{"compound": "AuAlClBr3", "system": "S substituting for Br (site 2 of 3) in a sheet, 1 in 18", "method": "DFT (PBEsol)", "remark": "doubtful", "electron affinity χ [eV]": 6.03}
{"compound": "Ca2MgPAs", "space_group": "Cmc21", "system": "(100) surface, 8.4 Å film", "method": "DFT (PBEsol)", "electron affinity χ [eV]": 3.07}
{"compound": "InGeO₃(101̄0) slab", "space_group": "No. 162", "system": "4.6 Å film", "method": "hybrid DFT (HSE06)", "electron affinity χ [eV]": 3.71}
{"compound": "InAl₄As₄Sb(112̄0) slab", "space_group": "No. 160", "system": "8.3 Å film", "method": "DFT (r2SCAN)", "electron affinity χ [eV]": 4.03}
{"compound": "MgSbSe₂I(010) slab", "space_group": "No. 12", "system": "6.1 Å film", "method": "DFT-LDA", "electron affinity χ [eV]": 4.76}
{"compound": "BaCaSn(001) slab", "space_group": "No. 62", "system": "4.8 Å film", "method": "HSE03", "electron affinity χ [eV]": 1.67}
{"compound": "Mg₂ZnN₂(110) slab", "space_group": "No. 139", "system": "13.3 Å film", "method": "rev-vdW-DF2", "electron affinity χ [eV]": 3.68}
{"compound": "CdZn₄S₂Se₃(112̄0) slab", "space_group": "No. 160", "system": "7.9 Å film", "method": "HISS", "electron affinity χ [eV]": 3.49}